Computed values

formula  space group  method  remark  mixing energy relative to ZrHg and PdHg in the P4/mmm structure [meV/atom]
ZrPdHg2  P4/mmm  HSE06 hybrid DFT  doubtful: it includes the strain energy of another functional's geometry  64.94